When RuIn3 (P42/mnm) is calculated with LDA, the atomic volume is 21.4 Å³/atom.

When C14 Laves phase Fe2Ta is calculated with r2SCANh, the atomic volume is 13.8 Å³/atom.

When Heusler SnHfRu2 is calculated with r2SCAN+D4, the atomic volume is 16.3 Å³/atom.

When hexagonal AlSc2 (P6_3/mmc, hexagonal) is calculated with PBE+D3, the atomic volume is 20.4 Å³/atom.